First-principles data

At the SCAN+rVV10 level, neutral v_Si in V2MoSi (Ama2, no. 40) (32-atom supercell) shows a mean density of states in a window of roughly ±0.4 eV centred on EF of 0.876 states/eV per atom.

According to vdW-DF2, WMn2 (Fd-3m, no. 227) has a mean density of states in a window of roughly ±0.4 eV centred on EF of 1.297 states/eV per atom.

At the r2SCAN level, La_Ba in BaAu2In (R-3m, no. 166) (on 1 of 8 sublattice sites) shows a mean density of states in a window of roughly ±0.4 eV centred on EF of 0.563 states/eV per atom.

According to HSE06, Te_Se in Sc5Se4 (I4/m, no. 87) (on 1 of 12 sublattice sites) has a mean density of states in a window of roughly ±0.4 eV centred on EF of 0.635 states/eV per atom.

According to BLYP, neutral V_Ag in AgCu4In (F-43m, no. 216) (24-atom supercell) has a mean density of states in a window of roughly ±0.4 eV centred on EF of 0.338 states/eV per atom.

At the r2SCAN level, neutral V_Ir (site 3 of 4) in W2Ir9Pt (P4/mmm, no. 123) (48-atom supercell) shows a mean density of states in a window of roughly ±0.4 eV centred on EF of 0.662 states/eV per atom.

According to r2SCAN, neutral V_Si (site 9 of 12) in GeSi12C3 (P1, no. 1) (32-atom supercell) has a mean density of states in a window of roughly ±0.4 eV centred on EF of 0.161 states/eV per atom.

According to HSE06+D3(BJ), neutral I_i in VCl2I (Amm2, no. 38) (32-atom supercell) has a mean density of states in a window of roughly ±0.4 eV centred on EF of 0.003 states/eV per atom, a net magnetic moment of the simulation cell (spin only) of 15 μB and a maximum local spin moment of 1.885 μB.